DFT results

HSE06 (relaxed in HSE06) run on interstitial H in amorphous InGaZnO4 of low density (5.53 g/cm³) (remark: a learned potential made the glass; not checked against measurements; the RPA puts such levels lower in energy) finished: σ[ε(+1/-1)] across samples (lowest-energy site for each q, only the hydride for q = -1) = 0.10 eV